| compound | symmetry | case | functional | remark | result |
|---|---|---|---|---|---|
| CaY2ZrP4 | P2/m, No. 10 | - | vdW-DF2 | - | near-Fermi-level density of states (DOS, window half-width ≈ 0.4 eV) 0.162 states/eV per atom |
| Ti2RuRh | Fm-3m, No. 225 | neutral V_Ti defect, 32-atom cell, from the pure elements | DFT (LDA) | doubtful: it includes the strain energy of another functional's geometry | formation enthalpy 2.50 eV |